Computed values

MgGa2Se2S2 (C2) by hybrid DFT (HSE06) → cell volume per atom 23.8 Å³ per atom